Within r2SCAN and r2SCAN+rVV10, HgGeS (P3m1) is found to have a no of 3.487 and a n (E ∥ c) of 2.989.
Within r²SCAN, Li₄Ca(BO₃)₂ (Pnnm) is found to have a frequency of the strongest IR mode of 1232 1/cm, an intensity of the strongest IR band of 1742 km/mol, a total infrared intensity of 8048 km/mol and an ωLO,max of 1394 1/cm.